Computed values

At the HSE06 hybrid DFT level, LaHgPO (space group P4/nmm) shows a lowest q = 0 optical phonon frequency ν_opt (minus sign if imaginary) of 28.78 cm⁻¹.

At the PET-OMAD-S (machine-learned potential) level, HfPt2Ga (space group P63/mmc) (-0.75% biaxial strain in the (11-20) plane) shows a strain energy of 1.760 meV atom⁻¹ and a direction-averaged in-plane stress σ_ip (positive for tension) of -2.232 GPa.

At the TASK level, cubic Sn6SiO8 (space group #216) (remark: doubtful) shows a harmonic mean of the directional hole effective masses of 1.585 m_0.

According to DFT (PBEsol), tetragonal ZrWGeSi3 (space group #99) (on the lattice of TaWGeSi3) has a theoretical band gap of 0.0 eV.